Computed values

* ordered Mg0.5Hg0.5O [R-3m]: hybrid DFT (HSE06) calculated VBM–CBM gap 3.16 eV
* Hf4ZrRh [P4/mmm]: PET-OMat-S (machine-learned potential) compression modulus 108 GPa
* ZnPdNiIn [F-43m]: BLYP electronic density of states near the Fermi level (within about 0.2 eV) 0.499 states/eV per atom, Fermi-surface average of v_F 7.287 10⁵ m/s
* ordered Hf0.5Zr0.5S0.5SeTe0.5 [P1]: HSE06+D3(BJ) volume 24.6 Å³ per atom